Y2Te2S (space group R-3m) / r²SCAN+rVV10 / volume per atom 31 Å³/atom
Ni2AgIn (space group P-6m2), +3% biaxial strain in the (0001) plane, other dimensions held / LDA / theoretical energy band gap 0.0 eV